Computed values

According to r2SCAN meta-GGA, YTl2 (space group Cmmm) has a shear modulus μ of 28 GPa and a Young's modulus of 73 GPa.